DFT results

[LAK on r²SCAN geometries] InGaZnO4 (amorphous, low density, 5.53 g/cm³), In atom (neighbours O at 2.00, 2.08, 2.14, 2.15 and 2.65 Å; nearest metal In at 3.11 Å; 4.82 Å from the defect) at an O vacancy (charge +1; the missing O was bonded to 2 Ga and 3 Zn; nearest metals Ga at 1.6 Å, Zn at 2.3 Å, Zn at 2.4 Å, Ga at 2.4 Å and Zn at 2.4 Å) (remark: a learned potential made the glass; this form is never the stable one in HSE06): local s spin magnetization inside the PAW sphere = 0.002 electrons, p-orbital spin population in the atom's PAW sphere = 0.001 electrons, atomic d spin population ρd within the PAW radius = 0.000 electrons